With r2SCAN, we obtain for Ba5Si2Sb [I4/mcm] a ħω_p of 0.23 eV, a r.m.s. Fermi speed of 2.46 ×10⁵ m/s, a ħω_p,min of 0.16 eV and a plasma frequency along the direction where it is highest of 0.26 eV.